{"compound": "Ga4Ag3PdSrBa", "space_group": "I212121", "method": "DFT-r2SCAN", "remark": "doubtful: the cells may differ in a second way, such as a distortion that only some of them made, so their differences needn't come from the stated change", "energy of mixing from Ba2PdAg3Ga4 and Sr2PdAg3Ga4 in the P-4m2 structure [meV/atom]": -1.287}